Computed values

Formula	Symmetry	System	Functional	Remark	Result
ScZrRuGa	P4mm	(110) surface, 6.9 Å film	DFT-HSE06	doubtful: it includes the strain energy of another functional's geometry	surface energy 1.87 J/m2
silicon monotelluride	R-3m	2D slab, 1 layer	r²SCAN+rVV10	-	mean distance to the nearest neighbour 2.669 Å; height between the outermost atoms 4.475 Å; lattice constant a 3.857 Å
Zn5Te2SSe2	P1	-	DFT-PBEsol	-	formation energy -0.57 eV/atom
MgTiTa2O8	C2	Bi substituting for Ti, 1 in 4	DFT-PBEsol	-	substitution energy 7.68 eV
Ti4RuIr7Al4	I4_1/amd	far pair	DFT-HSE06	doubtful: it includes the strain energy of another functional's geometry	interaction energy of the pair (negative for attraction) 0.092 eV
triclinic CuWO4	P-1	Sc substituting for W, 1 in 4	SOGGA	not the ground state; doubtful: it includes the strain energy of another functional's geometry	substitution energy 0.72 eV
MgPdAuZn	F-43m	(110) face, 6.6 Å film	DFT-r2SCAN	-	surface energy 1.06 J/m2
ordered In0.5Al0.5P0.5Sb0.5	Cm	-	PET-OMAD-S (machine-learned potential)	-	volume 26.8 Å³/atom
Co3CuAl4	P4/mmm	neutral Al vacancy (V_Al) (13-fold site), 32-atom cell	WC	-	density of states within about 0.4 eV of the Fermi level 0.447 states/eV per atom
FeMoCo16	C2/m	-	HISS	doubtful: it includes the strain energy of another functional's geometry	energy of mixing from FeCo8 and MoCo8 in the I4/mmm structure -18.74 meV/atom
HfRu3C	Pm-3m	P incorporated on the C sublattice (P_C), 1 in 8	r²SCAN+SOC	-	substitution energy 1.13 eV
Y5ZrN6	C2/m	B incorporated on the N sublattice (B_N) (site 1 of 2), 1 in 18	DFT-r2SCAN	-	lattice constant a 5.955 Å; lattice constant b 10.30 Å; lattice constant c 5.949 Å; mean distance from the doped site to its 6 nearest neighbours 2.466 Å; change in volume per atom 1.666 %
CsMnO6At	P312	neutral O vacancy, 27-atom cell	DFT-r2SCAN	-	net spin moment of the cell 6.998 μB; largest spin moment on one atom 2.728 μB
MgLa2HfO6	-	slab cut parallel to the (11-20) plane, about 11 Å thick	HSEsol+SOC	-	ionization energy 6.79 eV
RhPdO2	R-3m	neutral Rh-on-Pd antisite, 28-atom cell	DFT-r2SCAN	-	mean outward shift of the defect site's first shell of neighbours 0.000 Å; largest shift of a host atom 0.054 Å
CaMgMo2O8	P422	-	DFT-HSE06	-	formation energy -2.36 eV/atom